DFT results

[GGA-PBEsol] InGaS2 (space group Pmn2_1), (100) slab, 7.5 Å film: electron affinity = 4.52 eV